{"compound": "Mg8Ag6Sn intermetallic", "system": "(10-11)-oriented film, approximately 13 Å thick, indexed in the ordered unit cell, with Li on the outermost Ag sites", "method": "GGA-PBEsol", "mean distance to the nearest neighbour [Å]": 2.769, "height between the outermost atoms [Å]": 11.65, "distance from a replaced site to the nearest atom of the rest of the film [Å]": 2.905}